First-principles data

HSE06 predicts that intermetallic CaZnGa$_3$ (space group I$\bar{4}$m2, #119) has a mean density of states in a window of roughly ±0.2 eV centred on E$_F$ of 0.171 states/eV per atom.
HSE06 gives a (001) film of AuBi (about 12 Å thick, with Pd for the outermost Au) (remark: doubtful) a mean density of states in a window of roughly ±0.2 eV centred on E$_F$ of 0.460 states/eV per atom.